Computed values

* TaMn4Ru (F-43m, no. 216): r²SCAN magnetic moment 0.18 μ_B/atom